DFT results

According to LDA, Au4Si (I-42m) has a density of electronic states g(E) within roughly 0.2 eV on either side of the Fermi level of 0.127 states/eV per atom.
At the rSCAN level, CuGeNb₂ (P4/mmm) shows a density of electronic states g(E) within roughly 0.2 eV on either side of the Fermi level of 0.396 states/eV per atom and a mean Fermi speed of 5.600 10⁵ m/s.
According to r²SCAN, Al₂CuPt₃ (P4/mmm) (in the unit cell of Rh₃CuAl₂) has a density of electronic states g(E) within roughly 0.2 eV on either side of the Fermi level of 0.351 states/eV per atom, a direction-averaged ωp of 6.878 eV, a ħω_p,ab of 6.912 eV, an ωp ∥ c of 6.810 eV, a product of resistivity and electron mean free path, averaged over directions of 8.754 10⁻¹⁶ Ω m² and a basal-plane ρλ of 8.557 10⁻¹⁶ Ω m².
At the PBEsol level, Pt₂Sc (I4/mmm) shows a density of electronic states g(E) within roughly 0.2 eV on either side of the Fermi level of 0.654 states/eV per atom, a mean Fermi speed of 3.523 10⁵ m/s, a direction-averaged ωp of 4.214 eV, a ħω_p,ab of 3.864 eV, an ωp ∥ c of 4.839 eV and a product of resistivity and electron mean free path, averaged over directions of 12.03 10⁻¹⁶ Ω m².
According to PBEsol+SOC, Au₂PdZn (P4/mmm) has a density of electronic states g(E) within roughly 0.2 eV on either side of the Fermi level of 0.334 states/eV per atom.
According to rev-vdW-DF2, AlRh (P2/m) has a density of electronic states g(E) within roughly 0.2 eV on either side of the Fermi level of 0.586 states/eV per atom.
At the WC level, C₂GaSbSc₄ (P6̄m2) (remark: doubtful: the average over energy may be far from the value at the Fermi level itself, and can even change the other way) shows a density of electronic states g(E) within roughly 0.2 eV on either side of the Fermi level of 0.382 states/eV per atom.
According to PBEsol, AgMoRh (Imm2) has a density of electronic states g(E) within roughly 0.2 eV on either side of the Fermi level of 0.686 states/eV per atom, a mean Fermi speed of 3.970 10⁵ m/s, a GH of 101.3 GPa, a Young's modulus E in the Hill approximation of 264.9 GPa, a direction-averaged ωp of 4.795 eV and a product of resistivity and electron mean free path, averaged over directions of 10.25 10⁻¹⁶ Ω m².
At the LDA level, AsGeNb (P4/nmm) shows a density of electronic states g(E) within roughly 0.2 eV on either side of the Fermi level of 0.325 states/eV per atom.
At the r²SCAN level, AlCaSr₂ (P4/mmm) shows a density of electronic states g(E) within roughly 0.2 eV on either side of the Fermi level of 0.738 states/eV per atom, a mean Fermi speed of 3.927 10⁵ m/s, a direction-averaged ωp of 3.450 eV, a ħω_p,ab of 3.302 eV, an ωp ∥ c of 3.729 eV and a product of resistivity and electron mean free path, averaged over directions of 20.52 10⁻¹⁶ Ω m².
At the HSE06 level, Cu₂STe (P4̄m2) ((100) plane strained biaxially by +2.4%, remaining dimensions unchanged) shows a density of electronic states g(E) within roughly 0.2 eV on either side of the Fermi level of 0.472 states/eV per atom and a mean Fermi speed of 5.738 10⁵ m/s.
According to HISS, Au₄Bi₂GeS (I4̄2m) (in the unit cell of In₄GeBi₂S) has a density of electronic states g(E) within roughly 0.2 eV on either side of the Fermi level of 0.571 states/eV per atom.
According to HSE06, AlGeTi₄ (I422) has a density of electronic states g(E) within roughly 0.2 eV on either side of the Fermi level of 0.446 states/eV per atom, a GH of 86.80 GPa, a Young's modulus E in the Hill approximation of 214.5 GPa, a C11 of 208.3 GPa, a C12 of 115.5 GPa and a C13 of 68.68 GPa.
At the SG4 level, IrNiPtSi₃ (R3m) (in the unit cell of CoPtNiSi₃) shows a density of electronic states g(E) within roughly 0.2 eV on either side of the Fermi level of 0.438 states/eV per atom.
At the r²SCAN level, AlMo (Fd3̄m) shows a density of electronic states g(E) within roughly 0.2 eV on either side of the Fermi level of 0.246 states/eV per atom, a direction-averaged ωp of 3.441 eV and a product of resistivity and electron mean free path, averaged over directions of 23.85 10⁻¹⁶ Ω m².
According to PBEsol, CoCuPt (Imm2) has a density of electronic states g(E) within roughly 0.2 eV on either side of the Fermi level of 1.028 states/eV per atom, a mean Fermi speed of 2.917 10⁵ m/s, a degree of spin polarisation around EF of -68.00 %, a GH of 90.65 GPa, a Young's modulus E in the Hill approximation of 239.6 GPa and a largest local magnetic moment (spin contribution) of 1.824 Bohr magnetons.
At the MVS level, SrGaB2O6 (R-3) (-1% biaxial strain in the (0001) plane) shows a density of electronic states g(E) within roughly 0.2 eV on either side of the Fermi level of 0.685 states/eV per atom.
At the PBEsol level, As₂LuTa (P6₃/mmc) shows a density of electronic states g(E) within roughly 0.2 eV on either side of the Fermi level of 0.076 states/eV per atom, a GH of 70.26 GPa, a Young's modulus E in the Hill approximation of 177.9 GPa, a C11 of 200.6 GPa, a C12 of 89.37 GPa and a C13 of 90.53 GPa.
At the TM level, AsCu₃Se₄ (P4̄3m) shows a density of electronic states g(E) within roughly 0.2 eV on either side of the Fermi level of 0.366 states/eV per atom.
According to LAK, Au₂PtY (P4/mmm) has a density of electronic states g(E) within roughly 0.2 eV on either side of the Fermi level of 0.583 states/eV per atom and a mean Fermi speed of 5.535 10⁵ m/s.
At the r²SCAN level, CoFeNi (Imm2) shows a density of electronic states g(E) within roughly 0.2 eV on either side of the Fermi level of 0.802 states/eV per atom, a mean Fermi speed of 3.190 10⁵ m/s, a degree of spin polarisation around EF of -67.51 % and a largest local magnetic moment (spin contribution) of 2.924 Bohr magnetons.
According to HSE06, AuNi₂Sn₂ (P3m1) (P = 12 GPa) has a density of electronic states g(E) within roughly 0.2 eV on either side of the Fermi level of 0.273 states/eV per atom.
According to PBEsol, InAl3N2P2 (Cm) has a density of electronic states g(E) within roughly 0.2 eV on either side of the Fermi level of 0.063 states/eV per atom, a GH of 45.46 GPa, a Young's modulus E in the Hill approximation of 119.0 GPa, a polycrystalline Poisson's ratio ν (Hill average) of 0.309, a theoretical Vickers hardness (Hv, empirical model) of 6.865 GPa and a longitudinal sound speed in the polycrystalline material of 6.606 km/s.
According to BEEF-vdW, Ti2CuAl (Pmmm) has a density of electronic states g(E) within roughly 0.2 eV on either side of the Fermi level of 1.060 states/eV per atom and a mean Fermi speed of 2.909 10⁵ m/s.